{"compound": "clean TiN(100) surface", "system": "reaction Mo(cht)(CO)3 → C10H7MoO3* + H* (by C-H scission, on the surface's metal atoms; Mo(cht)(CO)3 = tricarbonyl(cycloheptatriene)molybdenum) at a full inhibitor layer of pyridine (bound by pyridine → C5H4N* + ½ H2; 4.5 per nm²), less one molecule per cell,, 1.78 nm² cell", "method": "r²SCAN+rVV10", "remark": "not checked against measurements; its electronic state is in doubt", "activation barrier (from the adsorbed state) [eV]": 2.35}
{"compound": "amorphous HfO2 film surface with an areal OH density of 6.7/nm²", "system": "reaction O-H* + GeCl4 → O-GeCl3* + HCl, 1.19 nm² cell", "method": "ωB97M-V//r²SCAN+rVV10", "remark": "r2SCAN+rVV10 missed its lab check on barriers; a higher saddle may lie on the way; one patch of a glass that a learned potential made; the saddle may be that of another motion", "activation barrier (from the adsorbed state) [eV]": 0.57, "transition-state energy (relative to the separated reactants) [eV]": -0.75}
{"compound": "α-cristobalite SiO2(101) with a surface NH2 density of 4.9 nm⁻²", "system": "reaction N-H* + HfCp(NMe2)3 → N-Hf(NMe2)3* + CpH (HfCp(NMe2)3 = (cyclopentadienyl)tris(dimethylamido)hafnium), 1.63 nm² cell", "method": "optB88-vdW//r²SCAN+rVV10", "remark": "r2SCAN+rVV10 missed its lab check on barriers; a higher saddle may lie on the way; a lower path may exist; the slab has a lower form; the surface is metastable, as it has a lower form", "activation barrier (from the adsorbed state) [eV]": 1.61, "transition-state energy (relative to the separated reactants) [eV]": 0.53}
{"compound": "β-Si3N4(0001) with 6.0 Cl and 6.0 NH per nm²", "system": "reaction Cl* + RuO4 → RuO4Cl* (bound by one of its O in the place of that Cl), 1.50 nm² cell", "method": "optB88-vdW//r²SCAN+rVV10", "remark": "r2SCAN+rVV10 missed its lab check on barriers; a lower path may exist", "activation barrier (from the adsorbed state) [eV]": 1.71, "transition-state energy (relative to the separated reactants) [eV]": 1.39}
{"compound": "clean (110) surface of tungsten", "system": "reaction C3H7O* → C3H6O + H* at a full inhibitor layer of isopropanol (bound by iPrOH → C3H7O* + ½ H2; 4.0 per nm²), 1.48 nm² cell", "method": "r²SCAN+rVV10", "remark": "this method missed its lab check on layers' densities and losses", "activation barrier [eV]": 0.88, "reaction energy (to the adsorbed products) [eV]": 0.16, "reaction energy (to the separated products) [eV]": 1.70, "desorption energy of the gaseous product [eV]": 1.53}